Computed values

Compound, Space group, Functional, Density of states within about 0.4 eV of the Fermi energy [states/eV per atom]
BaMgAg, Pnma, TM, 0.693
Mo2RuNi, P4/mmm, HSE, 0.472